formula & symmetry & theory & remark & result \\
\hline
L21 VNi2Al & - & PBEsol & - & reflectance at 589 nm 52.76 %; extinction coefficient at 589 nm 2.711; refractive index at 193 nm 1.772; extinction coefficient at 193 nm 1.929 \\
YAuO2 & R-3m & HSE06+BSE & - & reflectance at 589 nm 19.44 %; refractive index at 589 nm 2.577 \\
VPt2Al & Fm-3m & r2SCAN & doubtful: two programs disagree under PBEsol & reflectance at 589 nm 49.34 %; extinction coefficient at 589 nm 2.481; refractive index at 193 nm 1.476 \\
SnHgSe2 & Pmmn & r²SCAN+rVV10 & - & reflectance at 589 nm 46.32 %; refractive index at 589 nm 4.603; refractive index at 193 nm 1.528; extinction coefficient at 193 nm 1.875 \\